DFT results

formula; symmetry; case; functional; remark; CBM effective mass [m_e]
CdCs₂Se₂O₆; R-3m; -; MS2; -; 0.67
CaBeO₂; I-42d; -; vdW-DF-cx; doubtful; 2.83
AlGaP₂; R3m; -; GLLB-SC; -; 0.28
Sb₂WO₆; Aea2; -; rSCAN; doubtful: it relaxed to a cell whose proportions differ from the given one's by over 8%; 1.48
Sn₂PbBaO₆; P4/mmm; -; vdW-DF-cx; -; 0.22
W4S3Se5; Cm; -; PBE+D3(BJ); doubtful; 0.47
Bi2FeAlO6; R3; -; LDA; not the ground state; 3.24
rhombohedral germanium telluride; -; -; mBJ; -; 0.17
Cd₂SnPb₂Se₅; R3m; -; PW91; doubtful; 0.18
Ge₃SiO₈; P2; biaxially strained by +0.5% in the (001) plane; PBE; -; 0.24
CsO₃Cl; Pmn2₁; -; PBE; -; 1.61
Mg2CdZnSe4; P3m1; -; r²SCAN; -; 0.16